{"formula": "chalcopyrite ZnGeAs2", "sg": "I-42d", "case": "(110) surface, 8.1 Å film", "xc": "DFT (PBE)", "nearest-neighbor distance averaged over all atoms [Å]": 2.440, "separation of the film's two opposite outermost atomic planes [Å]": 6.841, "minimum atomic pair distance r_min [Å]": 2.373}
{"formula": "MgZnO2(11-20) surface", "sg": "#160", "case": "4.9 Å slab", "xc": "DFT (PBE)", "nearest-neighbor distance averaged over all atoms [Å]": 1.912, "separation of the film's two opposite outermost atomic planes [Å]": 3.318, "minimum atomic pair distance r_min [Å]": 1.869}
{"formula": "CdHgZnTe3(010) surface", "sg": "#44", "case": "4.6 Å slab", "xc": "DFT (PBE)", "nearest-neighbor distance averaged over all atoms [Å]": 2.705, "separation of the film's two opposite outermost atomic planes [Å]": 2.816, "minimum atomic pair distance r_min [Å]": 2.597}
{"formula": "Pt2GeSi", "sg": "P21/m", "case": "(010) surface, 7.3 Å film", "xc": "DFT (PBEsol)", "nearest-neighbor distance averaged over all atoms [Å]": 2.395, "separation of the film's two opposite outermost atomic planes [Å]": 5.870, "minimum atomic pair distance r_min [Å]": 2.347}